{"formula": "Pb3HfTi2O9", "sg": "Cmmm", "xc": "PBE", "remark": "doubtful", "electron effective mass [m_e]": 0.79}